Simulation summary

amorphous In-Ga-Zn oxide (In:Ga:Zn = 3:2:1), O atom (bonded to 1 In, 1 Ga and 1 Zn at 1.79 to 2.06 Å), defect-free, quenched sample 6 by HSE06 on r2SCAN geometries (remark: such values missed their lab check; a learned potential made the glass; the sign means little, as η is near 1) → ¹⁷O quadrupole coupling C_Q (eQV_zz/h) -3.63 MHz
amorphous In-Ga-Zn oxide (In:Ga:Zn = 1:1:2), O atom (bonded to 1 In and 2 Zn; 2.78 Å from the defect) at an O vacancy holding one H (charge -1; as H on metal; the missing O was bonded to 2 Ga and 1 Zn; nearest metals Ga at 1.5 Å, Ga at 1.7 Å, Zn at 2.1 Å, Zn at 3.2 Å and Zn at 3.4 Å) by HSE06 on r2SCAN geometries (remark: such values missed their lab check; a learned potential made the glass; metals trap two of the electrons, and in HSE06 such forms are almost never as stable as charge +1) → ¹⁷O quadrupole coupling C_Q (eQV_zz/h) 4.10 MHz